Calculated properties

| Formula | Theory | Remark | Result |
|---|---|---|---|
| WN (0001) [P-6m2]/BaAl2O4 (0001) [P6_322] | r²SCAN+rVV10 | this method failed a lab check: work of separation | ideal work of separation (W_sep) 2.55 J/m2 |
| junction between In0.875Al0.125P and InAs0.125P0.875, pseudomorphic on InP(001) | HSE06+SOC | - | conduction band offset E_c(second layer) − E_c(first layer) -0.225 eV; valence band offset E_v(first layer) − E_v(second layer) -0.114 eV; computed bandgap of the first layer 1.573 eV; computed bandgap of the second layer 1.234 eV |
| amorphous Zr0.8Mg0.2O1.8 on 4H-SiC | dielectric-dependent PBE0 | a learned potential made the glass | computed insulator band gap 5.876 eV |
| SiGe (001) with a TiPt8 overlayer | r2SCAN meta-GGA | - | specific interfacial energy -1.77 J/m2 |
| Sr4P2O (001) [I4/mmm]/Ge (111) [Fd-3m] | r²SCAN+rVV10 | - | ideal work of separation (W_sep) 1.11 J/m2; shortest interfacial contact distance 2.50 angstrom; interface dipole potential step ΔV -2.20 eV |
| amorphous HfO2 covered by largely disordered ReZr, with 4.5 O/nm² at the interface | r2SCAN meta-GGA | a learned potential made the glass | work function of the metal surface exposed by separating the interface 3.646 eV |
| F-43m AlSb(110) on F-43m InP(110) | HSE06 hybrid DFT | - | valence band offset E_v(film) − E_v(substrate) 0.81 eV |
| junction between AlP and GaP0.6875Sb0.3125, pseudomorphic on AlP(001) | HSE06+SOC | - | conduction band offset E_c(second layer) − E_c(first layer) 0.404 eV; valence band offset E_v(first layer) − E_v(second layer) -1.550 eV; computed bandgap of the first layer 2.250 eV; computed bandgap of the second layer 1.104 eV |